First-principles data

compound; case; method; remark; result
isolated neutral B–Cu atom pair; lowest electronic state found, head-on collision, by centre-of-mass energy; scalar-relativistic LDA; not checked against measurements; "minimum interatomic separation R_min in a collision at 1000 eV 0.3215 Å; minimum interatomic separation R_min in a collision at 3000 eV 0.1981 Å"
isolated neutral Na–Ga atom pair; lowest electronic state found, head-on collision, by centre-of-mass energy; scalar-relativistic Hartree-Fock; not checked against measurements; "minimum interatomic separation R_min in a collision at 1000 eV 0.4386 Å; minimum interatomic separation R_min in a collision at 3000 eV 0.2887 Å"
an isolated pair of neutral Zn and Ga atoms; lowest electronic state found, head-on collision, by centre-of-mass energy; scalar-relativistic CCSD(T); not checked against measurements; "minimum interatomic separation R_min in a collision at 1 eV 2.011 Å; minimum interatomic separation R_min in a collision at 3 eV 1.799 Å; minimum interatomic separation R_min in a collision at 10 eV 1.521 Å; minimum interatomic separation R_min in a collision at 30 eV 1.260 Å; minimum interatomic separation R_min in a collision at 100 eV 1.003 Å; minimum interatomic separation R_min in a collision at 300 eV 0.788 Å"
isolated neutral Tc–Ba atom pair; lowest electronic state found, head-on collision, by centre-of-mass energy; scalar-relativistic MP2; "not checked against measurements; far from CCSD(T), as second order isn't enough"; minimum interatomic separation R_min in a collision at 10 eV 1.665 Å
isolated neutral Se–Sn atom pair; lowest electronic state found, head-on collision, by centre-of-mass energy; scalar-relativistic r2SCAN; not checked against measurements; "minimum interatomic separation R_min in a collision at 1 eV 1.808 Å; minimum interatomic separation R_min in a collision at 3 eV 1.750 Å; minimum interatomic separation R_min in a collision at 10 eV 1.615 Å; minimum interatomic separation R_min in a collision at 30 eV 1.414 Å; minimum interatomic separation R_min in a collision at 100 eV 1.144 Å; minimum interatomic separation R_min in a collision at 300 eV 0.907 Å"
an isolated pair of neutral V and Xe atoms; lowest electronic state found, head-on collision, by centre-of-mass energy; scalar-relativistic ωB97M-V; not checked against measurements; "minimum interatomic separation R_min in a collision at 1 eV 2.376 Å; minimum interatomic separation R_min in a collision at 3 eV 2.091 Å; minimum interatomic separation R_min in a collision at 10 eV 1.775 Å; minimum interatomic separation R_min in a collision at 30 eV 1.474 Å; minimum interatomic separation R_min in a collision at 100 eV 1.150 Å; minimum interatomic separation R_min in a collision at 300 eV 0.877 Å"
isolated neutral Li–Ir atom pair; lowest electronic state found, head-on collision, by centre-of-mass energy; scalar-relativistic PBE0; not checked against measurements; "minimum interatomic separation R_min in a collision at 300 eV 0.536 Å; minimum interatomic separation R_min in a collision at 1000 eV 0.353 Å; minimum interatomic separation R_min in a collision at 3000 eV 0.2214 Å"
isolated neutral Na–Y atom pair; lowest electronic state found, head-on collision, by centre-of-mass energy; scalar-relativistic r2SCAN; not checked against measurements; "minimum interatomic separation R_min in a collision at 1 eV 2.258 Å; minimum interatomic separation R_min in a collision at 3 eV 1.944 Å; minimum interatomic separation R_min in a collision at 10 eV 1.593 Å; minimum interatomic separation R_min in a collision at 30 eV 1.285 Å; minimum interatomic separation R_min in a collision at 100 eV 0.949 Å; minimum interatomic separation R_min in a collision at 300 eV 0.699 Å"
isolated neutral P–Co atom pair; lowest electronic state found, head-on collision, by centre-of-mass energy; scalar-relativistic MP2; "not checked against measurements; far from CCSD(T), as second order isn't enough"; "minimum interatomic separation R_min in a collision at 1 eV 1.445 Å; minimum interatomic separation R_min in a collision at 3 eV 1.395 Å; minimum interatomic separation R_min in a collision at 10 eV 1.276 Å"
isolated neutral In–Os atom pair; lowest electronic state found, head-on collision, by centre-of-mass energy; scalar-relativistic r2SCAN; not checked against measurements; "minimum interatomic separation R_min in a collision at 300 eV 0.988 Å; minimum interatomic separation R_min in a collision at 1000 eV 0.744 Å; minimum interatomic separation R_min in a collision at 3000 eV 0.548 Å"
isolated neutral Li–Ar atom pair; lowest electronic state found, head-on collision, by centre-of-mass energy; scalar-relativistic r2SCAN; not checked against measurements; "minimum interatomic separation R_min in a collision at 1000 eV 0.2377 Å; minimum interatomic separation R_min in a collision at 3000 eV 0.1243 Å"
isolated neutral Ne–Br atom pair; lowest electronic state found, head-on collision, by centre-of-mass energy; scalar-relativistic r2SCAN; not checked against measurements; "minimum interatomic separation R_min in a collision at 1 eV 2.057 Å; minimum interatomic separation R_min in a collision at 3 eV 1.778 Å; minimum interatomic separation R_min in a collision at 10 eV 1.449 Å; minimum interatomic separation R_min in a collision at 30 eV 1.147 Å; minimum interatomic separation R_min in a collision at 100 eV 0.879 Å; minimum interatomic separation R_min in a collision at 300 eV 0.667 Å"
isolated neutral Ti–Co atom pair; lowest electronic state found, head-on collision, by centre-of-mass energy; scalar-relativistic PBE0; not checked against measurements; "minimum interatomic separation R_min in a collision at 1000 eV 0.509 Å; minimum interatomic separation R_min in a collision at 3000 eV 0.3447 Å"
isolated neutral O–Lu atom pair; lowest electronic state found, head-on collision, by centre-of-mass energy; scalar-relativistic CCSD(T); not checked against measurements; "minimum interatomic separation R_min in a collision at 1000 eV 0.471 Å; minimum interatomic separation R_min in a collision at 3000 eV 0.3206 Å"
isolated neutral Sc–Pd atom pair; lowest electronic state found, head-on collision, by centre-of-mass energy; scalar-relativistic LDA; not checked against measurements; "minimum interatomic separation R_min in a collision at 1000 eV 0.590 Å; minimum interatomic separation R_min in a collision at 3000 eV 0.4045 Å"
isolated neutral B–Ga atom pair; lowest electronic state found, head-on collision, by centre-of-mass energy; scalar-relativistic Hartree-Fock; not checked against measurements; "minimum interatomic separation R_min in a collision at 1000 eV 0.3324 Å; minimum interatomic separation R_min in a collision at 3000 eV 0.2029 Å"